* Ba₂IrAgN [P4/mmm, tetragonal], P incorporated on the N sublattice (P_{N}), 1 in every 6 substituted: TM N(E) within ~0.4 eV of EF 0.394 states/eV per atom
* SnGe7 [C2/m], neutral Ge vacancy (site 5 of 5), 32-atom cell: DFT-PBEsol (remark: doubtful: a label or description may not fit the structure that was computed) N(E) within ~0.4 eV of EF 0.196 states/eV per atom
* Nb₅B₂As [Fmmm, orthorhombic], neutral native B interstitial (Bᵢ), cell size N_atoms = 32: DFT-HSE06 N(E) within ~0.4 eV of EF 0.266 states/eV per atom
* MgAgF₄ [P2₁/c, monoclinic], neutral O interstitial (Oᵢ), cell size N_atoms = 24: DFT-HSE06 N(E) within ~0.4 eV of EF 0.138 states/eV per atom
* Y₂FeCo₃Si₄ [P4̄m2, tetragonal], neutral Co vacancy (V_{Co}) (site 3 of 3), cell size N_atoms = 40: r2SCAN-L N(E) within ~0.4 eV of EF 0.577 states/eV per atom
* Hf₂Ni₁₂P₇ [P6̄, hexagonal]: DFT-HSE06 N(E) within ~0.4 eV of EF 0.261 states/eV per atom
* Zr2TaSnSe8, neutral Ta-on-Zr antisite (site 1 of 2) in a sheet, 36-atom cell: DFT-r2SCAN N(E) within ~0.4 eV of EF 0.209 states/eV per atom
* TaMo₂B₂ [P4/mbm, tetragonal]: rev-vdW-DF2 N(E) within ~0.4 eV of EF 0.471 states/eV per atom
* ScRh₃B₄ [P6₃/m, hexagonal], neutral Rh vacancy (V_{Rh}), cell size N_atoms = 32: r2SCAN+SOC N(E) within ~0.4 eV of EF 0.232 states/eV per atom
* MgCd₃Pt₆Si₂ [R3m, rhombohedral]: DFT-r2SCAN (remark: doubtful: the average over energy may be far from the value at the Fermi level itself, and can even change the other way) N(E) within ~0.4 eV of EF 0.251 states/eV per atom
* Ca₃Cu₄Si₂ [C2/m, monoclinic], neutral Ca vacancy (V_{Ca}) (13-fold site), cell size N_atoms = 27: DFT-PBEsol N(E) within ~0.4 eV of EF 0.471 states/eV per atom
* Ca₄MgAg [P4/mmm, tetragonal], Au incorporated on the Ag sublattice (Au_{Ag}), 1 in every 4 substituted: mBEEF N(E) within ~0.4 eV of EF 0.830 states/eV per atom
* Ca3MgAg2 [P4/mmm]: DFT (LDA) N(E) within ~0.4 eV of EF 0.743 states/eV per atom
* Zr₄CuSe₄S₄ [I4̄m2, tetragonal], O incorporated on the S sublattice (O_{S}), 1 in every 8 substituted: DFT-HSE06 N(E) within ~0.4 eV of EF 0.271 states/eV per atom
* Rh₂Pt [Pnma, orthorhombic], neutral Rh on the Pt site (Rh_{Pt}), cell size N_atoms = 24: HSE03 N(E) within ~0.4 eV of EF 1.195 states/eV per atom
* Sc2AsSb [C2/m]: WC N(E) within ~0.4 eV of EF 0.222 states/eV per atom
* IrRh6Zn [P4/mmm], Ag substituting for Rh (next to 4 Ir and 8 Rh), 1 in 24: DFT-r2SCAN N(E) within ~0.4 eV of EF 0.970 states/eV per atom
* Zr2Ir3In2 [Cm]: DFT-r2SCAN N(E) within ~0.4 eV of EF 0.525 states/eV per atom
* Hf₂Mo₄CN₅ [C2, monoclinic]: DFT-HSE06 N(E) within ~0.4 eV of EF 0.295 states/eV per atom
* Sc₂RuCo [Fm3̄m, cubic], Al incorporated on the Co sublattice (Al_{Co}), 1 in every 8 substituted: DFT-PBEsol N(E) within ~0.4 eV of EF 0.557 states/eV per atom
* MoN [P6₃/mmc, hexagonal], Pb incorporated on the Mo sublattice (Pb_{Mo}) (site 2 of 2), 1 in every 16 substituted: vdW-DF2 N(E) within ~0.4 eV of EF 0.464 states/eV per atom
* Nb₂Si₃C₅ [P3m1, trigonal], Ge incorporated on the C sublattice (Ge_{C}) (site 3 of 5), 1 in every 20 substituted: rev-vdW-DF2 N(E) within ~0.4 eV of EF 0.337 states/eV per atom
* Co₂AlGe [Fm3̄m, cubic], neutral Ge on the Al site (Ge_{Al}), cell size N_atoms = 32: DFT-PBEsol N(E) within ~0.4 eV of EF 0.498 states/eV per atom, near-EF spin polarization 9.02 %, net μ_spin per cell 10.17 μB, max. atomic spin moment ms 0.676 μB
* Ti₃InN₂ [P6₃/mmc, hexagonal], neutral N vacancy (V_{N}), cell size N_atoms = 48: DFT-PBEsol N(E) within ~0.4 eV of EF 0.521 states/eV per atom
* TiSiNbGe₃ [C2, monoclinic], neutral Si on the Nb site (Si_{Nb}), cell size N_atoms = 36: r2SCAN+D3(BJ)-ATM N(E) within ~0.4 eV of EF 0.353 states/eV per atom
* Pt₂Si [P31m, trigonal]: MS0 N(E) within ~0.4 eV of EF 0.187 states/eV per atom
* V₃CrMn [C2/c, monoclinic]: WC N(E) within ~0.4 eV of EF 0.798 states/eV per atom
* D1a WNi₄, Mo incorporated on the W sublattice (Mo_{W}), 25% Mo-doped: DFT-PBEsol N(E) within ~0.4 eV of EF 1.017 states/eV per atom
* Sc₂PSb [C2/m, monoclinic]: r2SCAN+SOC N(E) within ~0.4 eV of EF 0.215 states/eV per atom
* Zr₅TaGe₄ [P4/m, tetragonal], neutral Zr vacancy (V_{Zr}) (4-fold site), cell size N_atoms = 30: DFT-PBEsol N(E) within ~0.4 eV of EF 0.572 states/eV per atom
* AgCu3Zn4 [P4/mmm], Cd substituting for Cu (site 3 of 3), 1 in 12: DFT-PBEsol N(E) within ~0.4 eV of EF 0.255 states/eV per atom
* YFe₂GeP [I4mm, tetragonal]: DFT-r2SCAN N(E) within ~0.4 eV of EF 0.594 states/eV per atom